First-principles data

* polar Pca2₁ phase of HfO₂ with 18.8 cat.% Ti, unstressed, disorder represented by a single Hf₂₆Ti₆O₆₄ quasirandom cell: GGA-PBEsol (remark: not checked against measurements) lattice constant a 5.203 Å, lattice constant b 4.959 Å, lattice constant c 5.000 Å
* Ir(CH₂CHCH₂)(CO)₂ dissociation into Ir(CO)₂ and CH₂CHCH₂ on the Si-terminated (011) surface of IrSi (lattice axes b < a < c): harmonic transition-state theory on rev-vdW-DF2 (remark: this method missed its lab check on barriers) log10 of the forward rate constant in s⁻¹ (200 °C) 12.2, log10 of the forward rate constant in s⁻¹ (300 °C) 12.3, log10 of the forward rate constant in s⁻¹ (400 °C) 12.4, log10 of the backward rate constant in s⁻¹ (300 °C, per site at unit coverages) 5.0
* scission of surface-bound Mo(C₆H₆)(CO) into surface-bound Mo(C₆H₆) and CO on Mo(110) predosed with O to 8.0 atoms/nm², in-plane cell area 1.12 nm²: harmonic transition-state theory on optB88-vdW//rev-vdW-DF2 (remark: the same calculation in rev-vdW-DF2 missed its lab check on clean surfaces' barriers; the layer rearranges into a higher form than its reference, and a lower one may exist; the barrier may be too high, as the path starts above the reactants' lowest state) log10 of the forward rate constant in s⁻¹ (200 °C) 1.3, log10 of the forward rate constant in s⁻¹ (300 °C) 3.2, log10 of the forward rate constant in s⁻¹ (400 °C) 4.5
* the reaction SiH3SiH2* → SiH3* + SiH2* on Mo/Si-terminated tetragonal MoSi2(110): r2SCAN+rVV10//rev-vdW-DF2 (remark: not checked against measurements; an adsorbate has partly split) reaction energy (each species adsorbed separately) 0.09 eV